Calculated properties

Task: estimate the MACE-MPA-0 (machine-learned potential) result for a two-dimensional crystal of Al2SeS (biaxial in-plane strain ε = -1%).
Answer: lowest q = 0 optical phonon frequency ν_opt (minus sign if imaginary) 70.85 cm-1

Q: What does PBE give for YGaAl2O6 in R32, No. 155 (+3% biaxial strain parallel to (0001), zero out-of-plane strain)?
A: The strain energy is 24.92 meV atom⁻¹ and the average in-plane stress (tensile positive) is 12.08 GPa.